compound, space group, functional, remark, alloy formation energy referenced to the P63/mmc phases of silver and indium [meV per atom]
In7Ag, P-6m2, vdW-DF2, doubtful: it includes the strain energy of another functional's geometry, 36.28